We ran PET-OMat-S (machine-learned potential) on the (110) surface of zinc-blende InSb (F-43m) (7.0 Å film) and found that its surface energy per unit area is 0.4 J/m².

We ran SevenNet-0 (machine-learned potential) on a GaAlNP(11-20) slab (No. 156) (10.6 Å thick film) and found that its surface energy per unit area is 0.4 J/m².

We ran DFT-PBEsol on an InAlO3(010) slab (No. 9) (12.1 Å thick film) and found that its CBM depth below vacuum is 4.5 eV.

We ran DFT-PBE on In2GaAlO6 (No. 187) and found that its calculated largest gap near E_F is 2.158 eV and its calculated highest occupied to lowest unoccupied eigenvalue gap is 2.158 eV.

We ran DFT-r2SCAN on a neutral vacant Al site in In2GaAlN4 (No. 156) (supercell size: 32 atoms, reference: pure elements) and found that its ΔE_f is 8.4 eV.

When Al4PAs2Sb (No. 160) is calculated with DFT-PBEsol, the cell length a is 4.062 Å, the unit-cell edge length c is 39.92 Å, the calculated density is 3.585 g/cm3, the mean nearest-neighbour (NN) spacing is 2.451 Å and the shortest interatomic distance is 2.375 Å.

We ran DFT-PBE on the (11-20) surface of TiSiC2 (P3m1) (4.9 Å film) and found that its CBM depth below vacuum is 3.8 eV.

We ran PBE+D3(BJ) on a B2Te5(100) slab (No. 87) (8.0 Å thick film) and found that its CBM depth below vacuum is 4.0 eV.

We ran DFT-PBEsol on a neutral vacant Zn site (next to 4 Te) in Zn4SeTe3 (No. 115) (supercell size: 32 atoms) (remark: doubtful) and found that its total magnetic moment per cell is 0.212 Bohr magnetons and its largest on-site spin moment is 0.014 Bohr magnetons.

When MgSc2N2F2 (F-43m) is calculated with DFT-PBE, the average high-frequency dielectric constant is 4.177, the mean long-wavelength refractive index is 2.044 and the signed birefringence (n_ε − n_ω) is 0.000.

When a 2D sheet of CuI (copper iodide) (No. 156) (1-layer) is calculated with PBE+D3, the CBM depth below vacuum is 2.4 eV. Experimentally, CuI (F-43m) has an electron affinity of 3 eV.

When neutral antisite Mo on the Al sublattice in MoAl12 (No. 204) (26-atom host supercell, Al-rich regime) is calculated with DFT-PBEsol, the ΔE_f is 2.2 eV.

We ran PBE+D3(BJ) on Bi substituting for Se in SnWS3Se (P3m1) (under -1% of biaxial strain in the (0001) plane, 1 in 4) and found that its cell length a is 3.362 Å, its unit-cell edge length c is 12.04 Å, its avg. dopant–NN distance (3 neighbors) is 2.882 Å and its relative change in volume per atom is -0.607 %.

When a 2D sheet of Hf2ZrSe6 (No. 162) (2-layer) is calculated with PBE+D3(BJ), the energy of cleavage is 0.5 J/m².

When a neutral Ti-on-Nb antisite in TiNbO4 (P-421m) (24-atom cell) is calculated with DFT-PBE (remark: doubtful), the electronic DOS in a window of about ±0.4 eV centered on the Fermi energy is 0.454 states/eV per atom.

When O at the N position (next to 1 Ge and 2 Si) in GeSi5N8 (No. 82) (1 out of 16) is calculated with DFT-PBE, the cell length a is 6.574 Å, the unit-cell edge length c is 6.684 Å, the avg. dopant–NN distance (3 neighbors) is 1.899 Å and the relative change in volume per atom is 1.687 %.

When Mn substituting for Ta in Ta (Im-3m) (1 in 32) is calculated with DFT-PBE, the electronic DOS in a window of about ±0.4 eV centered on the Fermi energy is 1.244 states/eV per atom.

When a D022 titanium trialuminide(100) slab (7.6 Å thick film) is calculated with DFT (LDA), the electronic DOS in a window of about ±0.2 eV centered on the Fermi energy is 0.746 states/eV per atom.

We ran DFT-r2SCAN on a VWGe2Si2(110) slab (No. 123) (6.8 Å thick film) and found that its electronic DOS in a window of about ±0.2 eV centered on the Fermi energy is 0.861 states/eV per atom.

We ran DFT (LDA) on a (110)-cut slab of HfSnS4 (t_film ≈ 8 Å, surface ∥ parent {100}_cubic) and found that its ionisation energy is 6.4 eV.

We ran rigid-ion Morse (force field) on BaSrTi2O6 (BST50) (No. 225) (remark: doubtful: the cell and its end members may not have kept one structure) and found that its excess enthalpy over a mechanical mixture of I4/mcm SrTiO3 and I4/mcm BaTiO3 is 5.880 meV per atom.

We ran DFT-PBEsol on SrCaZr2Al8 (No. 160) and found that its electronic DOS in a window of about ±0.4 eV centered on the Fermi energy is 0.478 states/eV per atom.

When a 2D sheet of GeSiP2 is calculated with DFT-PBE, the calculated largest gap near E_F is 1.714 eV and the calculated highest occupied to lowest unoccupied eigenvalue gap is 1.714 eV.

When Bi substituting for Te (next to 1 Cd and 3 Mg) in MgCd3ZnTe5 (Cm) (1 in 15) is calculated with DFT-PBEsol (remark: doubtful: the moment doesn't fit the electron count, so bands are partly filled on this k-mesh), the total magnetic moment per cell is 0.556 Bohr magnetons and the largest on-site spin moment is 0.127 Bohr magnetons.